First-principles data

orthorhombic CrIr₂Co (Pmmn); PET-OMat-S (machine-learned potential); bulk modulus 281 GPa
rhombohedral ordered Zr₀.₅Ti₀.₅PtSi (R3m); HSE06; bulk modulus 178 GPa
Mg2Zn2STe3 (R3m); r2SCAN; bulk modulus 45 GPa
tetragonal Mn₂Ru₃Pt₂Ni₃ (P4/mmm); r2SCAN (remark: doubtful); bulk modulus 219 GPa
La4PdCuZn2 (P-6m2); r2SCAN+D3(BJ); bulk modulus 26 GPa
hexagonal ScTiRu (P6̄2m); PET-OMat-S (machine-learned potential); bulk modulus 120 GPa
Sb2As2Se3Te3 (R3m); MACE-MPA-0+D3(BJ) (machine-learned potential); bulk modulus 33 GPa
rhombohedral ZnTe (R3̄m); PET-OMAD-S+D3(BJ) (machine-learned potential); bulk modulus 35 GPa; vs measured: ZnTe (cubic ZnS type, F-43m): bulk modulus 51 GPa (mean cation polyhedral modulus, equals crystal's by symmetry)
tetragonal BiSF (P4/nmm); AM05; bulk modulus 103 GPa
hexagonal Mn₂B₃ (P6₃/mmc); HISS; bulk modulus 344 GPa
monoclinic Co₂Pt₂NiAl (C2/m); PET-OMat-S (machine-learned potential); bulk modulus 190 GPa
tetragonal Ta₈Ru₃Mg (P4/mmm); MACE-MPA-0 (machine-learned potential); bulk modulus 185 GPa
monoclinic Rb₂MgZn₂S₄ (C2/m); SevenNet-0 (machine-learned potential); bulk modulus 30 GPa
Pt2PdCo3 (P3m1); SevenNet-l3i5 (machine-learned potential); bulk modulus 195 GPa
tetragonal Ru₂NiGeSi₂ (P4/mmm); SevenNet-l3i5 (machine-learned potential); bulk modulus 210 GPa
rhombohedral RuNiGe₂Si₂ (R3̄m); SevenNet-l3i5 (machine-learned potential); bulk modulus 146 GPa